{"compound": "am-HfO₂ with a surface F concentration of 6.7 at./nm²", "system": "F atom (bonded to Cl; F-Cl 1.70 Å) of intact adsorbed ClF3, coverage 0.84 per nm²", "method": "r2SCAN on r2SCAN+rVV10 geometries", "remark": "one small patch, and a learned potential made the glass; the surface is metastable, as it has a lower form; partly dissociated, with a bond stretched by over 18%; at best metastable, as a reacted form is lower; less sure, as electrons probably drifted into a level that the hole pulls down", "final-state partial charge on F from Bader analysis, including the charge of the core hole [e]": 0.10, "Bader electrons gained by the adsorbate upon core-hole creation (overestimates the charge transfer)": 0.47}